Computed values

Formula	Space group	Functional	Volume per atom [A^3/atom]
cubic GaNb6Rh	Pm-3, No. 200	DFT-PBE	17.3